## SiTe₃ in P4/mmm
MACE-MPA-0 (machine-learned potential) results
V/N: 29.5 Å^3/atom

## ordered Cd₀.₂₅Hg₀.₂₅Zn₀.₅Te in Amm2, Cm order with 46% unlike pairs
r²SCAN results
V/N: 31.8 Å^3/atom